Calculated properties

rigid-ion Morse (force field) predicts that Ba3ZrTi2O9 (space group Pmm2) (-2.4% uniaxial strain along [010], other dimensions held) (remark: doubtful) has an energy relative to the unstrained cell of 7.489 meV/atom and a uniaxial stress, positive in tension of -7.716 GPa.